DFT results

calcium titanium iridium germanide (Ca2TiIr3Ge4) [P-4m2, tetragonal]
functional: r²SCAN
theoretical electronic band gap: 0.00 eV